DFT results

DFT-r2SCAN gives Ir2Ta5Ti in P-4m2, tetragonal a temperature coefficient of resistance (TCR) at 300 K of 0.37 % per K, an electrical resistivity at 77 K of 3.6 uOhm cm, a 8 nm wire resistivity at 300 K along the best of three axes of 33 uOhm cm, an electronic mean free path λ at T = 300 K weighted by contribution to the current of 7.4 nm, a Drude momentum relaxation time at 300 K of 14 fs and an electronic heat conductivity λ_e at 300 K by the Wiedemann–Franz–Lorenz law of 30 W m⁻¹ K⁻¹.
r²SCAN + SOC predicts that negative charge carriers (e⁻) in β-Br3CsPb has a maximum power factor per unit relaxation time (PF/τ) for Seebeck magnitudes ≥ 100 μV/K at 600 K of 5.2 ×10¹⁰ W/(m K² s) and a maximum power factor per unit relaxation time (PF/τ) for Seebeck magnitudes ≥ 100 μV/K at 900 K of 11 ×10¹⁰ W/(m K² s).